Computed values

r2SCAN+rVV10 run on Ti₄BaSe₈ (#166) finished: formation energy = -1.49 eV/atom